First-principles data

PBEsol gives HgGeCl$_6$ (space group R$\bar{3}$, #148) an energy of formation of -0.70 eV per atom.

HSE06 predicts that OsPt$_5$ (space group Cmmm, #65) has an energy of formation of 0.10 eV per atom.

TPSS predicts that Ca$_2$La$_4$Pb$_2$ON (space group I4/mmm, #139) (remark: doubtful: it includes the strain energy of another functional's geometry) has an energy of formation of -1.21 eV per atom.

LDA predicts that CsRbPbZn$_2$S$_4$ (space group Cm, #8) (remark: doubtful: it includes the strain energy of another functional's geometry) has an energy of formation of -0.96 eV per atom.

PBEsol predicts that barium lead oxide (BaPbO$_3$) (space group R$\bar{3}$, #148) has an energy of formation of -1.74 eV per atom.

RPA@r2SCAN gives ZrTiAu (space group I4mm, #107) an energy of formation of -0.39 eV per atom.

PET-OMAD-S (machine-learned potential) predicts that In$_2$Sn (space group C2/m, #12) (remark: doubtful: it relaxed to a cell whose proportions differ from the given one's by over 8%) has an energy of formation of 0.00 eV per atom.

PBEsol gives Ru$_2$AuGa$_4$ (space group I4/mmm, #139) an energy of formation of -0.18 eV per atom.

rev-vdW-DF2 predicts that YNiAl (space group P-62m) has an energy of formation of -0.64 eV per atom.

PBEsol predicts that SbTe3Se2 (space group Pm) has an energy of formation of -0.06 eV per atom.

PET-OMat-S (machine-learned potential) gives TiW$_3$CN$_3$ (space group Pmm2, #25) an energy of formation of -0.66 eV per atom.

r2SCAN+D3(BJ) predicts that scandium sesquiselenide (Sc$_2$Se$_3$) (space group C2/m, #12) has an energy of formation of -1.94 eV per atom.

MACE-MPA-0 (machine-learned potential) gives Ta$_2$Ru$_2$CN$_3$ (space group Pmm2, #25) an energy of formation of -0.30 eV per atom.

SCAN gives HfTiN2O (space group I4mm) (remark: doubtful: it includes the strain energy of another functional's geometry) an energy of formation of -2.36 eV per atom.

optB86b-vdW predicts that Ba$_2$LaTaSe$_6$ (space group R$\bar{3}$, #148) (remark: doubtful: it includes the strain energy of another functional's geometry) has an energy of formation of -1.56 eV per atom.

PET-OMat-S (machine-learned potential) gives LaZn$_3$Ge (space group I4mm, #107) an energy of formation of -0.49 eV per atom.